DFT results

h-BN, B-site Mg complexed with the N vacancy, at the measured lattice, charge +1, spin 1/2, about Cs symmetry | HSE06 | spin population summed over all B atoms: 0.03 electrons | spin population summed over all Mg atoms: 0.00 electrons | spin population summed over all N atoms: 0.97 electrons
gallium nitride GaN, Ga-site B complexed with Ga-site Sc, charge +1, spin 1/2, about Cs symmetry | HSE06 | spin population summed over all B atoms: 0.00 electrons | spin population summed over all Ga atoms: -0.01 electrons | spin population summed over all N atoms: 1.02 electrons | spin population summed over all Sc atoms: 0.00 electrons